{"compound": "CO2* → CO* + O* on the Si-terminated CoSi2(111) surface", "method": "rev-vdW-DF2", "remark": "not checked against measurements", "Δ_rE for separately adsorbed species [eV]": -0.21}
{"compound": "amorphous SiO2 with 4.1 OH per nm²", "system": "reaction O-H* + Ru(EtCp)(NC4H4) → O-Ru(EtCp)* + pyrrole (Ru(EtCp)(NC4H4) = (ethylcyclopentadienyl)(pyrrolyl)ruthenium) at a full inhibitor layer of acetic acid (bound by AcOH + OH* → C2H3O2* + H2O; 3.4 per nm²), 1.45 nm² cell", "method": "r2SCAN+rVV10", "remark": "not checked against measurements; one patch of a glass that a learned potential made; the slab has a lower form", "energy change of reaction from isolated reactants to adsorbed products [eV]": 0.54}
{"compound": "CH dissociation (CH* → C* + H*) on Mo(110) with atomic oxygen preadsorbed at 10.7 nm⁻²", "system": "1.12 nm² cell", "method": "optB88-vdW//rev-vdW-DF2", "remark": "not checked against measurements; the layer rearranges into a lower form than its reference; the layer has a lower arrangement that the search missed", "Δ_rE for separately adsorbed species [eV]": 0.01}
{"compound": "amorphous HfO2 with 6.7 OH per nm²", "system": "reaction OH* + HCOOH → O2CH* + H2O, 1.19 nm² cell", "method": "optB88-vdW//r2SCAN+rVV10", "remark": "not checked against measurements; one patch of a glass that a learned potential made", "energy change of reaction from isolated reactants to adsorbed products [eV]": -1.50, "overall energy change of reaction from isolated reactants to isolated products [eV]": -0.39, "desorption energy of the gaseous by-product [eV]": 1.11}
{"compound": "Al(CH3)3F* + RuF4* -> Al(CH3)2F* + Ru(CH3)F4* on Al-terminated RuAl (100)", "method": "r2SCAN+rVV10//rev-vdW-DF2", "remark": "this method puts whole depositions too far uphill", "Δ_rE for separately adsorbed species [eV]": 0.19}
{"compound": "reaction Ru(tmm)(CO)3* → Ru(tmm)(CO)2* + CO* on Ru(10-15)", "system": "tmm: trimethylenemethane", "method": "RPBE//rev-vdW-DF2", "remark": "this method puts whole depositions too far uphill", "Δ_rE for separately adsorbed species [eV]": -0.73}
{"compound": "the reaction SiCl2N(C(CH3)(NCH(CH3)2))(CH(CH3)2)* → iPr-amd* + SiCl2* on Co/Si-terminated CoSi(100)", "system": "iPr-amd: N,N'-diisopropylacetamidinate", "method": "r2SCAN+rVV10//rev-vdW-DF2", "remark": "not checked against measurements; the slab's lower magnetic state isn't used", "Δ_rE for separately adsorbed species [eV]": -0.25}
{"compound": "surface reaction CH3C(O)CHCCH2* → CH3CCHCCH2* + O* on the Si-terminated PtSi(011) surface (axes b < a < c)", "method": "RPBE//rev-vdW-DF2", "remark": "not checked against measurements; the surface itself rearranges", "Δ_rE for separately adsorbed species [eV]": -0.16}